First-principles data

hybrid DFT (HSE06) gives a tetragonal IrRuBaAs2(100) slab (I-4m2) (8.2 Å thick layer) an E_vac − EF of 3.96 eV.
v2-sregTM gives a neutral Rh vacancy in layered LiRhO2 (R-3m) (28-atom cell) a net spin magnetization integrated over the cell of 3 μB and a maximum site-projected spin moment of 0.296 μB.
DFT (r2SCAN) gives a sheet of Sn2S3Te (Pmc21) (2 layers) a density of states N(E) averaged over approximately EF ± 0.2 eV of 0.087 states/eV per atom.
hybrid DFT (HSE06) predicts that an orthorhombic Cu2Pt3Fe(010) slab (Cmmm) (11.7 Å thick layer) has a magnetization M of 0.75 μB per atom.
AM05 predicts that rhombohedral Zn5Mg2O7 (R-3m) (remark: doubtful: it includes the strain energy of another functional's geometry) has a formation energy from the elements of -1.65 eV/atom.
PBEsol+D3(BJ) gives an orthorhombic Cd3Mg2STe4(100) slab (Imm2) (9.0 Å thick layer) an ionization potential (IP) of 5.60 eV.
SevenNet-l3i5 (machine-learned potential) gives S-site Se in tetragonal Ba2Ca2SbBiS (I4mm) (1 out of 5) a substitution energy of 0.67 eV.
SOGGA predicts that orthorhombic CoZrGe (Pnma) (remark: doubtful: it includes the strain energy of another functional's geometry) has a formation energy from the elements of -0.82 eV/atom.
hybrid DFT (HSE06) gives monoclinic Ni6Rh3V2Ta (C2/m) a theoretical energy band gap of 0.00 eV.
hybrid DFT (HSE06) predicts that a neutral P monovacancy (next to 2 Mo, 1 P and 2 W) in monoclinic Mo2W2P5As3 (Cm) (pure-element reservoirs, 36-atom supercell) (remark: doubtful: it includes the strain energy of another functional's geometry) has an energy of formation of 4.19 eV.
PET-MAD-S 1.6 (machine-learned potential) predicts that orthorhombic Sc7ZrMg6 (Amm2) has a mean atomic volume of 23.8 Å^3/atom.
optB86b-vdW predicts that L12-ordered Pt3Co (remark: doubtful: it includes the strain energy of another functional's geometry) has a formation energy from the elements of -0.05 eV/atom.
hybrid DFT (HSE06) gives Pb substituting for Al (site 2 of 2) in ZnAl2Te4 (I-4) (1 in 10) a substitution energy of 1.66 eV.
r2SCAN+SOC predicts that the (010) surface of La4GeP2 (Cmcm) (13.7 Å film) has an E_vac − EF of 2.78 eV.
SCAN+rVV10 gives a hexagonal Pt2Te(10-11) slab (P63/mmc) (12.6 Å thick layer) (remark: doubtful: it includes the strain energy of another functional's geometry) a specific surface energy of 1.38 J/m^2.
vdW-DF2 predicts that N-site S (site 3 of 4) in orthorhombic Hf2CN (Pmm2) (1 out of 8) has a density of states N(E) averaged over approximately EF ± 0.4 eV of 0.218 states/eV per atom.